Calculated properties

2H-SnS2 [P-3m1], -0.5% biaxial strain in the (0001) plane
functional: GW (G₀W₀@PBE)
calculated E_g: 2.00 eV
observed: unstrained SnS2 (berndtite, P-3m1): band gap = 2.1 eV

BeCdSSe [P3m1], (0001) in-plane biaxial strain of -2.25%
functional: revPBE
calculated E_g: 0.90 eV

W, (111) in-plane biaxial strain of -2%
functional: PBE
calculated E_g: 0.00 eV
observed: unstrained W (Im-3m): band gap = 0 eV (a metal, no gap)

B1 CaS, under 3 GPa
functional: PBEsol+D3
calculated E_g: 1.99 eV
observed: CaS (Fm-3m) at ambient pressure: band gap = 4.41 eV